Simulation summary

| Crystal | Symmetry | Case | Method | Remark | Result |
|---|---|---|---|---|---|
| CsHgAlF6 (cesium mercury aluminum fluoride) | P312, no. 149 | Hg_i^{0} center, 27-atom cell, from the pure elements | r2SCAN+D3(BJ)-ATM | doubtful: it includes the strain energy of another functional's geometry | E_f 0.3 eV |
| Ga4SiO8(110) | C2/m, no. 12 | 8.5 Å film | DFT (r2SCAN) | - | ionisation energy 7.7 eV |
| SrCoSeO6 | P312 | (11-20) surface, 7.3 Å film | r2SCAN+rVV10 | - | ionisation energy 6.8 eV |
| CaTiF6 (calcium titanium fluoride) | C2/m, no. 12 | (010)-oriented surface, 11.6 Å film | PET-MAD-S 1.6 (machine-learned potential) | - | surface formation energy 0.6 J m⁻² |
| SrPtZn | P-6m2 | In substituting for Zn, 1 in 8 | PET-OMat-S (machine-learned potential) | - | substitution energy E_sub 0.2 eV |
| ZrVO4 (zirconium vanadium oxide) | P2/c, no. 13 | - | PBEsol+DMFT | - | largest long-lived d-shell local moment in the paramagnetic state 0.980 μB; largest equal-time local magnetic moment of any d shell 1.538 μB |
| ZnAu2F8 (zinc gold fluoride) | P21/c, no. 14 | Ga_Zn center, 1 in 4 | r2SCAN+D4 | - | cell spin magnetic moment 0.999 μB; maximum spin magnetic moment on a single atom 0.116 μB |
| LiZrCu4 | F-43m | - | DFT (r2SCAN) | - | D(E) averaged from about 0.4 eV below to about 0.4 eV above E_F 0.510 states/eV per atom |
| Mn-Fe-Ga compound MnFe2Ga | Immm, no. 71 | - | DFT (r2SCAN) | - | D(E) averaged from about 0.2 eV below to about 0.2 eV above E_F 0.639 states/eV per atom; average Fermi velocity 3.205 10⁵ m/s; spin polarization around the Fermi energy 2.28 %; maximum spin magnetic moment on a single atom 2.474 μB |
| Ni-Cu-Al compound Ni3CuAl6 | P3m1, no. 156 | Au_Cu center, 1 in 4 | DFT (r2SCAN) | - | substitution energy E_sub -0.1 eV |
| Ca4SiGeO8 | Cmmm, no. 65 | - | AM05 | doubtful: it includes the strain energy of another functional's geometry | E_f -2.7 eV atom⁻¹ |
| Ba2ThCu2Se5 | C2/m | neutral Cu-on-Se antisite (site 1 of 3), 30-atom cell, from the pure elements | DFT (r2SCAN) | - | E_f 4.3 eV |
| Ir-Cu compound IrCu | C2/m, no. 12 | - | DFT-PBEsol | - | bulk modulus B_0 256 GPa |
| Ca-In compound CaIn3 | P63/mmc, no. 194 | - | r2SCAN+SOC | - | D(E) averaged from about 0.4 eV below to about 0.4 eV above E_F 0.481 states/eV per atom |
| RuO3 (ruthenium oxide) | P6322, no. 182 | (11-20)-oriented surface, 4.7 Å film | hybrid DFT (HSE06) | doubtful | CBM depth below vacuum 6.6 eV |
| Ti2PtAgAl2 | P-6m2 | (11-20) surface, 6.6 Å film | HSE03 | - | calculated energy band gap 0.0 eV |
| Rh-Cu-Zn compound Rh2Cu2Zn3 | R-3m, no. 166 | - | hybrid DFT (HSE06) | - | calculated energy band gap 0.0 eV |
| RbAuC2 | P4/mmm | neutral Rb interstitial, 32-atom cell, from the pure elements | OFR2 | doubtful: it includes the strain energy of another functional's geometry | E_f -0.2 eV |
| SrCaCr2O8 (strontium calcium chromium oxide) | I-4m2, no. 119 | (100)-oriented surface, 3.7 Å film | PET-MAD-S 1.6 (machine-learned potential) | - | surface formation energy 0.4 J m⁻² |
| LaBi2Sb2 | Cmcm | (001) surface, 4.7 Å film | DFT-PBEsol | - | work function φ 3.6 eV |
| K2H6CoP2O8 | C2/m, no. 12 | S_O center (2-fold site), 1 in 16 | hybrid DFT (HSE06) | - | substitution energy E_sub 2.8 eV |
| Sc-Ti-Cu-In compound ScTiCu4In2 | P4/mmm, no. 123 | V_In^{0} center (site 1 of 2), 32-atom cell, from the pure elements | MS-B86bl | doubtful: it includes the strain energy of another functional's geometry | E_f 2.2 eV |
| Ti4C2O | C2/m, no. 12 | - | r2SCAN+D3(BJ) | - | E_f -1.5 eV atom⁻¹ |
| NiB2VO6 | R-3 | Au substituting for Ni, 1 in 4 | DFT (r2SCAN) | not the ground state; doubtful: the cells may differ in a second way, such as a distortion that only some of them made, so their differences needn't come from the stated change | D(E) averaged from about 0.4 eV below to about 0.4 eV above E_F 0.117 states/eV per atom; spin polarization around the Fermi energy 88.62 % |